DFT results

| Crystal | Symmetry | Method | Result |
|---|---|---|---|
| monoclinic MgAs2 | #12 | r2SCAN+rVV10 | formation energy per atom -0.1 eV/atom |
| (100)-oriented monoclinic ScV3O9 surface | #11 | r2SCAN | ionisation energy 8.2 eV |
| tetragonal LaAl4 | #139 | r2SCAN | shear elastic modulus 30 GPa; Young's modulus E 80 GPa |
| X2-Y2SiO5 | C2/c | AMSET (on r2SCAN's bands) | electron mobility (μ_e) in the PD 32.6 cm²/(V s); photodiode hole mobility μ_h 2.8 cm²/(V s) |